With HSE06 on r2SCAN geometries, we obtain for an In atom (bonded to 5 O; 3.90 Å from the defect) at interstitial H (charge +1; as a hydroxyl; nearest metals Zn at 2.4 Å, In at 2.5 Å, Zn at 2.6 Å, Ga at 3.3 Å and Ga at 3.7 Å) in amorphous InGaZnO4 of low density (4.75 g/cm³) (remark: such values missed their lab check, which had only other elements; a learned potential made the glass) a ¹¹⁵In C_Q of 406 MHz. Calculations on the reaction O-[C5H13O2Si]* + Hf(MeCp)2Me(OMe) → O-Hf(MeCp)2(OMe)* + [C5H13O2Si]Me (Hf(MeCp)2Me(OMe) = methoxo(methyl)bis(methylcyclopentadienyl)hafnium) at a full inhibitor layer of trimethoxy(propyl)silane (bound by Si(nPr)(OMe)3 + H* → SiC5H13O2* + CH4O; 2.8 per nm²) on a-SiO₂ with a surface OH coverage of 4.1 per nm² (supercell area of 1.45 nm²) with HSE06-D3(BJ)//r2SCAN+rVV10 (remark: not checked against measurements; from a constrained structure, not a true saddle; one patch of a glass that a learned potential made; the slab has a lower form) yield an ETS relative to the separated reactants of 3.36 eV and an activation energy from the adsorbed state of 4.11 eV. Calculations on B in an interstitial position (Bᵢ) in monoclinic hafnium dioxide (P2₁/c, no. 14) (charge 0, spin 1/2, about C1 symmetry, nucleus: O with 1 B at 1.48 Å and 3 Hf at 2.10 to 2.21 Å, 1.48 Å from the atom with the most spin) with HSE06 (remark: this charge is never the stable one) yield a spin-up minus spin-down p occupation in the atom's PAW sphere of 0.017 electrons. With a mean-field microkinetic model on r2SCAN+rVV10//rev-vdW-DF2 (worse than guessing on published processes), we obtain for thermal atomic layer deposition of ruthenium on Ru(101̄5) with Ru(C₆H₆)(CHD) as precursor and O₂ as co-reactant (doses: 10 Pa for 2 s then 100 Pa for 10 s, with 5 s purges, chd: 1,3-cyclohexadiene) (remark: this model missed its lab check; every site acts as a step edge in the model; the precursor already loosens a ligand as it lands; the model has no sink for the precursor's carbon, so any that stays limits growth; saturation is unsure, as dense layers rebuild the surface; no growth of Ru, with solid RuO2 favoured; that may be false, as this functional puts deposition too far uphill) a net Ru growth per cycle at 100 °C of 0.00 atoms/nm², a net Ru growth per cycle at 200 °C of 0.00 atoms/nm² and a net Ru growth per cycle at 300 °C of 0.00 atoms/nm².